Calculations on alpha-manganese molybdate with r2SCAN+U yield an OER overpotential of 0.86 V, a free energy change from *OH to *O of 2.09 eV, an OH adsorption free energy of 1.38 eV and an absolute deviation of ΔG_O − ΔG_OH from 1.6 eV of 0.49 eV.